With r2SCAN, we obtain for an O atom (bonded to 1 Ga and 3 Zn at 1.91 to 2.00 Å) in amorphous 1:1:4 indium-gallium-zinc oxide (defect-free, quenched sample 1) (remark: such values missed their lab check; a learned potential made the glass) a ¹⁷O quadrupole coupling C_Q (eQV_zz/h) of 2.05 MHz and an EFG tensor asymmetry of 0.31.